Simulation summary

When Li<sub>2</sub>ZrSnS<sub>4</sub> [P2/c, monoclinic] is calculated with r2SCAN+D3, the calculated band gap E<sub>g</sub> is 0.97 eV.

We ran DFT (r2SCAN) on the CaWN<sub>2</sub>(0001) surface [P-6m2, hexagonal] and found that its WF is 3.04 eV.

When Na<sub>2</sub>BaCuGaSi<sub>3</sub> [Pmn2<sub>1</sub>, orthorhombic] (temperature: 300, carriers: electrons, doping: 19) is calculated with AMSET in r2SCAN with spin-orbit coupling, the μ<sub>e</sub> (AMSET, 300 K) is 49 cm²/Vs and the thermoelectric power from AMSET for 10¹⁹ electrons/cm³ at room temperature is -354 μV/K.

We ran DFT (r2SCAN) on the MgCd<sub>3</sub>GeS<sub>6</sub>(001) surface [Cc, monoclinic] (remark: may be polar) and found that its surface energy is 0.49 J/m2.

When ordered NaAgGa<sub>0.25</sub>Al<sub>1.75</sub>O<sub>4</sub> [P1, triclinic] is calculated with hybrid DFT (HSE06), the energy relative to competing phases is 23 meV/atom.

We ran r2SCANh on Ca<sub>15</sub>Sc(AsO<sub>3</sub>)(SeO<sub>3</sub>)<sub>15</sub> [P1, triclinic] and found that its ΔH<sub>f</sub> is -2.06 eV/atom.

We ran DFT (r2SCAN) on Ag<sub>4</sub>MgAl<sub>3</sub>O<sub>8</sub> [R-3m, rhombohedral] and found that its ΔH<sub>f</sub> is -2.00 eV/atom.

When Sc<sub>3</sub>RuBr<sub>4</sub> [I4/m, tetragonal] is calculated with a learned potential, on a structure that the potential relaxed and DFT didn't, the volume after relaxation with a machine-learning interatomic potential instead of DFT is 28.15 Å^3/atom, the formation energy from a machine-learning potential on its own relaxed structure without DFT relaxation is -1.427 eV/atom and the MLIP energy above competing phases (MLIP-relaxed structure, no DFT relaxation) is 59 meV/atom.

When γ-TiAl [P4/mmm] is calculated with DFT (r2SCAN) (remark: the magnetic order is undecided), the net magnetic moment μ is 0.00 Bohr magnetons per atom.

We ran DFT (r2SCAN) on Gd15Ti9O40 [Pm] and found that its D<sub>calc</sub> is 6.49 g/cm³, its energy relative to competing phases is 22 meV/atom and its crystal binding energy relative to isolated atoms is 6.99 eV/atom.

When the Ba<sub>2</sub>PdPt(10-12) surface [P-3m1, trigonal] is calculated with DFT (r2SCAN), the surface energy is 0.64 J/m2.

We ran G0W0 with spin-orbit coupling on K<sub>2</sub>Sr<sub>8</sub>Te<sub>9</sub> [P2/m, monoclinic] and found that its calculated band gap E<sub>g</sub> is 2.40 eV.

When tetragonal BaO<sub>2</sub> is calculated with an optimally tuned hybrid with spin-orbit coupling, the calculated band gap E<sub>g</sub> is 5.24 eV.

When triclinic Tl₂ZnB₂O₅ [P1] is calculated with DFT (r2SCAN), the ΔH<sub>f</sub> is -1.87 eV/atom.

When Ir<sub>3</sub>AlSi<sub>3</sub> [P4<sub>1</sub>, tetragonal] is calculated with DFT-PBEsol, the shear elastic modulus is 103 GPa and the elastic modulus is 265 GPa.

When Ag<sub>15</sub>Cd<sub>4</sub>O<sub>20</sub> [R3, rhombohedral] is calculated with DFT (r2SCAN), the shear elastic modulus is 18 GPa and the elastic modulus is 52 GPa.